Calculated properties

r2SCAN+rVV10 predicts that Y2Zr4C5F2 (R-3m) has a bulk modulus K of 144 GPa.
r2SCAN meta-GGA predicts that BeGa4P4Se (Pmn21) has a bulk modulus K of 85 GPa.